DD-RSH-CAM predicts that Re on Mg's site in MgO in Fm-3m has a nearest-neighbor Re-O distance (charge state +5) of 1.84 Å, a displacement of Re from the lattice site in charge state +5 of 0.00 Å, a nearest-neighbor Re-O distance (charge state +4) of 1.84 Å, a displacement of Re from the lattice site in charge state +4 of 0.00 Å, a nearest-neighbor Re-O distance (charge state +3) of 1.93 Å and a displacement of Re from the lattice site in charge state +3 of 0.01 Å.
DD-RSH-CAM gives Re on Zn's site in ZnInGaO4 in R3m (remark: this charge state isn't settled) a nearest-neighbor Re-O distance (charge state +2) of 1.86 Å and a displacement of Re from the lattice site in charge state +2 of 0.19 Å.
HSE06 hybrid DFT gives Re on Zr's site in ZrO2 in Pca21 a nearest-neighbor Re-O distance (charge state +3) of 1.73 Å, a displacement of Re from the lattice site in charge state +3 of 0.27 Å, a nearest-neighbor Re-O distance (charge state +2) of 1.81 Å, a displacement of Re from the lattice site in charge state +2 of 0.06 Å, a nearest-neighbor Re-O distance (charge state +1) of 1.94 Å and a displacement of Re from the lattice site in charge state +1 of 0.06 Å.